Computed values

compound & symmetry & case & method & remark & vacuum work function [eV] & expt. \\
\hline
Ni(301) & Fm3̄m & stepped surface with (100) terraces, unreconstructed & RPBE on rescaled PBEsol geometries & not checked against measurements & 4.38 & Ni (Fm-3m): work function = 5.15 eV (clean metal electrode) \\